Computed values

With DFT (r2SCAN), we obtain for a neutral gold vacancy defect (Vac_Au) in BaAu6Si8 (R-3) (30-atom supercell, referenced to the pure elements) a formation energy E_f of 1.1 eV.

With DFT (LDA), we obtain for a neutral tellurium vacancy defect (Vac_Te) (site 2 of 7) in Ge2Sb4STe7 (Cm) (42-atom supercell, referenced to the pure elements) (remark: doubtful: it includes the strain energy of another functional's geometry) a formation energy E_f of 1.7 eV.

With DFT (LDA), we obtain for neutral interstitial indium (In_i) in In5Ga2P3Sb4 (Cm) (42-atom supercell, referenced to the pure elements) (remark: doubtful: it includes the strain energy of another functional's geometry) a formation energy E_f of 0.6 eV.

With DFT (r2SCAN), we obtain for a neutral Si-on-C antisite (site 6 of 7) in Si5C7 (Pmm2) (48-atom cell, Si-rich) a formation energy E_f of 1.7 eV.

Calculations on neutral germanium on the boron site (Ge_B) in Nb2BGe (P6_3/mmc) (32-atom supercell, referenced to the pure elements) with SCAN (remark: doubtful: it includes the strain energy of another functional's geometry) yield a formation energy E_f of 2.2 eV.

With r2SCAN+SOC, we obtain for a neutral Y vacancy in BaYZn2Ge2 (P63/mmc) (36-atom cell, from the pure elements) (remark: doubtful: it includes the strain energy of another functional's geometry) a formation energy E_f of 3.2 eV.

With vdW-DF-C09, we obtain for a neutral Cu vacancy (site 3 of 5) in AgCu8Sn3 (C2) (48-atom cell, from the pure elements) (remark: doubtful: it includes the strain energy of another functional's geometry) a formation energy E_f of 0.4 eV.

Calculations on a neutral Cu interstitial in RbCrSe2 (R3m) (28-atom cell, from the pure elements) with SCAN+rVV10 (remark: doubtful: it includes the strain energy of another functional's geometry) yield a formation energy E_f of 1.7 eV.

Calculations on a neutral indium vacancy defect (Vac_In) in Ni2CuIn (I-4m2) (32-atom supercell, referenced to the pure elements) with DFT (PBEsol) yield a formation energy E_f of 2.4 eV.

With r2SCAN+SOC, we obtain for a neutral silicon vacancy defect (Vac_Si) in ScHf5Si4 (P4/m) (40-atom supercell, referenced to the pure elements) (remark: doubtful: it includes the strain energy of another functional's geometry) a formation energy E_f of 3.5 eV.

Calculations on neutral hydrogen in an interstitial position (H_i) in Sc2Pd8Te (P4/mmm) (33-atom supercell, referenced to the pure elements) with DFT (PBEsol) yield a formation energy E_f of -0.1 eV.

Calculations on a neutral O vacancy (2-fold site) in ScAgCr2O8 (I-4m2) (36-atom cell, from the pure elements) with hybrid DFT (HSE06) yield a formation energy E_f of 0.6 eV.